Calculated properties

RPBE on r2SCAN geometries gives Ir in solid solution in tantalum monocarbide (space group Fm-3m, no. 225) (element-rich limits at μi = μi(pure element) or where a vacancy formation energy reaches zero, other compounds neglected) (remark: the same calculation in r2SCAN missed its lab check) a Q (V_Ta mechanism, equilibrium, Ta-rich, from the most stable site) of 6.55 eV, an equilibrium Ea for C-vacancy-assisted diffusion from the ground-state site, Ta-rich of 3.71 eV, an equilibrium Ea for Ta-vacancy-assisted diffusion from the ground-state site, C-rich of 6.14 eV and a Q (V_C mechanism, equilibrium, C-rich, from the most stable site) of 4.96 eV. HISS gives C on O's site near the interface of amorphous Al2O3 on bixbyite In2O3(001) (2.5 Å into the bixbyite In2O3 from interface 1) (remark: one site in one model; a metastable level in HSE06; includes a wider rearrangement of the stack; the same calculation in HSE06 missed its lab check) a +3/+2 transition level above the VBM of bixbyite In2O3 of 1.41 eV. HSE06 ΔSCF on r2SCAN geometries gives a beryllium-on-gallium substitution adjacent to an arsenic-on-nitrogen substitution (Be_Ga–As_N) in gallium(III) nitride (charge +1, atom: N with 1 Be at 1.74 Å, 2 Ga at 2.02 Å and 1 As at 2.22 Å, 1.7 Å from the defect) (remark: such values missed their lab check) a ΔEB(N 1s) relative to the perfect crystal of 1.04 eV. LDA on r2SCAN+rVV10 geometries gives an unsupported (101) thin film of I41/amd anatase TiO2 with a thickness of 6 metal-atom layers (2×1 cell, bare, 2 Ga_Ti + 1 V_O per 39 Å² cell, dopants in the second cation layer) (remark: not checked against measurements) a solution energy (taking up β-Ga2O3 and giving off rutile TiO2) of 0.926 eV per Ga and a change in vacuum-level offset upon doping (face nearer the dopants minus far face) of -0.08 eV. r2SCAN+rVV10 gives a surface O atom (bonded to 3 Mo, and to Hf of the adsorbate; 0.2 Å above the adsorbate-free surface's top heavy atom; one of 2 alike) beside reacted Hf(NEt2)4 (split into C12H30HfN3 (on O) and C4H10N (on Mo)) on O-covered Mo(110) (0.50 ML, threefold sites, 2×1) (surface coverage 0.55 nm⁻²) (remark: other products may be lower) a distance from O to its nearest bonded Mo neighbour of 2.05 Å, an O-Mo bond length (max) of 2.16 Å and an O–Hf(ads) bond length of 2.40 Å. DFT-r2SCAN predicts that an Al vacancy near the interface of pseudomorphic Al0.5Ga0.5N on GaN(0001) (6.0 Å into the Al0.5Ga0.5N from interface 2, the N face, (000-1), of GaN against Al0.5Ga0.5N, at a site bonded to 4 N) (remark: one site in one model; the same calculation in HSE06 missed its lab check) has an effective correlation energy U_eff at charge state -1 of 0.45 eV and an effective correlation energy U_eff at charge state -2 of 0.24 eV. LAK on r2SCAN geometries predicts that bulk GaAs (F-43m) in which 3.12% of the gallium sites are occupied by boron (impurity density 6.9×10²⁰ cm⁻³) (periodic charge-neutral doping, pristine r2SCAN lattice constants, SOC not included) (remark: not checked against measurements) has an impurity potential seen by electrons 0.42 eV from EC at a crystal momentum transfer of 0.96 Å⁻¹ (rms matrix element × V_cell) of 97 eV Å³. DFT (LDA) gives aluminum–titanium co-doped tetragonal Hf0.5Zr0.5O2 (P42/nmc), on 6.25% and 3.12% of cation sites respectively, with 1.56% of O sites vacant as compensation (σ = 0, single SQS configuration, Zr15Hf14Al2TiO63) (remark: not checked against measurements; the tetragonal cell is distorted, and is tetragonal only on average) an average ion-clamped dielectric constant ε∞ of 5.25. ωB97M-V/SMD//B3LYP-D4 predicts that the aqueous cleavage of the Si-O bond of Si(OH)2-O in the ring Si(OH)2O(SiH2O) (a cluster model of strained SiO2) by HF2⁻ with NH4⁺ (3 further explicit waters, etchant at 1 mol/L, its parts already together, associative path) (remark: this method missed its lab check; the change with temperature is unreliable) has a Gibbs free energy barrier at 80 °C (largest rise from the reactants or any preceding minimum) of 33.5 kJ mol⁻¹ and a decadic logarithm of the Eyring–Polanyi rate per bond in s⁻¹ at 80 °C with the pre-formed etchant complex at 1 mol dm⁻³ of 7.9. DD-r2SCAN gives a carbon-on-oxygen substitution (C_O) in bixbyite indium(III) oxide (net magnetization 1 μB (q = +5), 0 μB (q = +4), metastable geometry for q = +4) (remark: it has rearranged away from the named sites; one charge is never the lowest (negative U); the same atoms are lower as another defect; an unsure charge correction; the host also self-traps holes; such barriers missed their lab check, and real ones can be far lower) a classical hole-capture energy barrier from the crossing of the configuration-coordinate curves, initial charge +4 of 0.29 eV. LDA on r2SCAN+rVV10 geometries predicts that a short-circuited NiAl(110)/wurtzite AlN(0001)/NiAl(110) capacitor (8 cation planes thick, CsCl-type NiAl strained to fit the film, abrupt single-domain model, polarized from bottom to top, with one N moved from the film's outermost layer into the electrode at the top interface, one per 42 Å², neutral cell) (remark: not checked against measurements; the electrode is strained by up to 6.0%; includes a slide or shear of the stack; includes the electrode's rearranging) has a N transfer energy from the film into the electrode of 4.10 eV. r2SCAN + one-dimensional multiphonon theory with HSE06 coupling predicts that a fluorine-on-oxygen substitution (F_O) in wurtzite beryllia (μ_tot(q = 0) = 1 μB, μ_tot(q = -1) = 0 μB) (remark: one charge is never the lowest (negative U); near or past the s-wave limit, so it only shows fast capture; such values missed their lab check badly, and real capture can be far faster) has a direct nonradiative multiphonon electron capture cross section at T = 300 K, initial charge state 0 of 1.4e-13 cm². r2SCAN+rVV10 gives the band of the torsion of OH bonded to Si (mixed with the bend of SiH bonded to two N and O; the lower in wavenumber of 2 such; one mode per cell) at the reacting site after the step Hf-O-H* + SiH(NMe2)3 → Hf-O-SiH(NMe2)2* + HNMe2 (earlier: HfCl4 binds at O-H and loses Cl as HCl, then H2O replaces the grafted group's Cl with OH, releasing HCl (three times)) on SiO2(101) (α-cristobalite, 4.9 single silanols/nm²) (cell area 1.6 nm²) (remark: not checked against measurements; the product may have lower forms) an infrared intensity per cell for polarization perpendicular to the surface of 0.0 km/mol. r2SCAN with half a core hole predicts that an O atom (neighbours In at 2.04 Å (which has 5 O), In at 2.11 Å (5 O), In at 2.14 Å (5 O); 2.62 Å from the defect) at an O vacancy (charge +2; the missing O was bonded to 4 In; nearest metals In at 2.1 Å, In at 2.4 Å, In at 2.4 Å, In at 2.7 Å and In at 3.6 Å) in amorphous In-Ga-Zn oxide (In:Ga:Zn = 10:1:1) (1 eV broadening, energy scale calibrated to ZnO's measured peak) (remark: such values missed their lab check; a learned potential made the glass) has an O K-edge onset energy (σ = 0.25 Mb) of 530.94 eV, an O K-edge XAS centroid (528–548 eV) of 538.39 eV, an energy of the 1st of 4 peaks in the oxygen K-edge X-ray absorption spectrum of 533.8 eV, an O K-edge photoabsorption peak location (no. 2 of 4) of 536.4 eV, an O K-edge XAS peak energy E_peak (3rd of 4) of 538.9 eV and a 4th peak energy in O K-XANES (of 4 peaks) of 543.1 eV. harmonic transition-state theory on optB88-vdW//rev-vdW-DF2 predicts that the reaction Hf(NH2)CpCl2* → HfCpCl2* + NH2* on Hf/N-terminated HfN(100) (remark: the same calculation in rev-vdW-DF2 missed its lab check on barriers) has a 200 °C forward rate constant, log10(k/s⁻¹) of 4.1, a 300 °C forward rate constant, log10(k/s⁻¹) of 5.7, a 400 °C forward rate constant, log10(k/s⁻¹) of 6.8 and a base-10 logarithm of the per-site reverse rate constant in s⁻¹ at 300 °C and unit coverages of 10.5. HSE06 (relaxed in HSE06) predicts that an O vacancy holding one H in amorphous In-Hf oxide (In:Hf = 5:1) (remark: a learned potential made the glass; not checked against measurements; leaves out levels buried in the valence band; some of its traps are shallow in r2SCAN, and may ionise in a larger cell) has a σ of the occupied KS defect level over sites, charge -1 of 0.36 eV. PBEsol (partly with r2SCAN force constants) + T-matrix predicts that a tin-on-indium substitution (Sn_In) in indium(III) arsenide (q = +1) (remark: not checked against measurements; the defect's scattering is probably a little low; a charged defect's resonance can depend on the cell's size; the host's gap nearly or wholly closes in this functional) has a minimum resonant phonon-scattering frequency, sharp or broad, from the phase shifts δ(ω) of 2.2 THz. r2SCAN on a learned potential's geometries gives an extra S atom in amorphous Ti35Si22N43 (mean over cells) (remark: a learned potential made the glass; too high, as those sites weren't relaxed in DFT) a median energy of the non-lowest sites above the most stable of 3.47 eV. r2SCAN+rVV10 predicts that the etch step (*Ge)(*GeH)(*Si)SiH + F2(g) → (*Ge)(*GeH)SiHF + *SiF (F2 breaking the Si-Si back bond) on Si0.5Ge0.5(100)-(2×1), with one H on each dimer atom (at the Si that starts bonded to H at 1.49, Si at 2.36, Ge at 2.40 and Ge at 2.45 Å, whose 2.36 Å bond breaks, 1.22 nm² cell) (remark: not checked against measurements; one random arrangement of the alloy) has an energy of reaction (infinitely separated reactants to product) of -7.07 eV. rev-vdW-DF2//r2SCAN+rVV10 predicts that the reaction SiHCl2* → SiCl2* + H* (decomposition of an adsorbed fragment; the group's H moves to a surface Si atom that is three or more bonds from its site, and its Si atom bonds to a surface Si atom that is two bonds from its site) at the two atoms of one dimer (Si-SiHCl2 and Si-H) on otherwise bare Si(001)-(2×1) (2.36 nm² surface cell) (remark: r2SCAN+rVV10 missed its lab check on barriers; a lower path may exist; the reference surface relaxed to a lower form) has an activation energy of 1.41 eV. RPBE on r2SCAN geometries predicts that Ag in solid solution in rhodium silicide (space group Pnma, no. 62) (element-rich limits at μi = μi(pure element) or where a vacancy formation energy reaches zero, other compounds neglected) (remark: not checked against measurements) has an equilibrium Ea for interstitial diffusion from the ground-state site, Rh-rich of 3.00 eV and an equilibrium Ea for interstitial diffusion from the ground-state site, Si-rich of 4.05 eV. r2SCAN+rVV10 gives the reaction Sn* + 4 F* + 2 HCOOH(g) → Sn vacancy + SnF2(HCOO)2(g) + 2 HF(g) at a top Sn atom (originally bonded to 6 F) on SnF4(001) (1.65 nm² surface cell) (remark: this method missed its lab check on which materials etch) a ΔE_overall per atom removed of 3.98 eV. RPBE on rescaled r2SCAN geometries gives the substitutional-interstitial Cu-N pair (Cu on the Al site) in aluminum (space group Fm-3m, no. 225) (108-site cell, d_pair = 4.36 Å, 1 host neighbor in common, CN(N–Al) = 4) (remark: not checked against measurements; may not be converged with the k-mesh) a binding energy (positive for attraction) of -0.008 eV. DD-PBE0 on HSE06 geometries gives Co on Ge's site in rutile GeO2 (space group P42/mnm) (charge 0, spin 1/2, about D2h symmetry, nucleus: O with 3 Ge at 1.87 to 1.94 Å, 4.3 Å from the atom with the most spin, mean of 2 alike) a Fermi contact hyperfine coupling a_iso of ¹⁷O of 0.46 MHz, a ¹⁷O anisotropic HFCC A_aniso (A∥ = A_iso + 2A_aniso) of 0.75 MHz, an oxygen-17 quadrupole coupling constant (QCC) of 8.24 MHz and a spin density integrated over the atom's Voronoi cell of -0.004 electrons.